Computed values

When 4H-SiC (P63mc) with S on 2.78% of the Si sites (1.3×10²¹ cm⁻³) (periodic array of neutral dopants, site beside 4 C (hexagonal), at the undoped r2SCAN lattice, site symmetry m, no spin-orbit coupling) is calculated with HSE06 on r²SCAN geometries (remark: not checked against measurements; another form is close in energy, and other methods may prefer it), the computed mean energy of the in-gap dopant band (VBM = 0) is 1.25 eV, the computed in-gap impurity band minimum (energy above the VBM) is 1.02 eV, the computed in-gap impurity band maximum above the valence band edge is 1.43 eV, the occupancy of the in-gap impurity band is 100 %, the fraction of the in-gap impurity band localized on S is 23 % and the weight of the in-gap impurity band on the neighbors of S is 41 %. When 4H-SiC (P63mc) with Se on 6.25% of the Si sites (3.0×10²¹ cm⁻³) (periodic array of neutral dopants, site beside 4 C (quasi-cubic), at the undoped r2SCAN lattice, site symmetry m, no spin-orbit coupling) is calculated with LAK on r²SCAN geometries (remark: not checked against measurements; another form is close in energy, and other methods may prefer it), the computed mean energy of the in-gap dopant band (VBM = 0) is 1.78 eV, the computed in-gap impurity band minimum (energy above the VBM) is 0.63 eV, the computed in-gap impurity band maximum above the valence band edge is 2.38 eV, the occupancy of the in-gap impurity band is 100 %, the fraction of the in-gap impurity band localized on Se is 29 % and the weight of the in-gap impurity band on the neighbors of Se is 44 %.